Calculated properties

formula & space group & system & theory & average outward movement of the atoms coordinating the defect site [angstrom] & maximum atomic displacement in the host lattice [angstrom] \\
\hline
Ga$_2$InSb$_3$ & P1, #1 & neutral indium monovacancy ($\mathrm{V_{In}}$) (site 2 of 2), 24-atom cell & DFT-PBEsol & -0.407 & 0.585 \\
Al$_2$GaInSe$_6$ & R3, #146 & neutral indium on the aluminum site ($\mathrm{In_{Al}}$) (site 2 of 2), 40-atom cell & DFT-PBE & 0.139 & 0.173 \\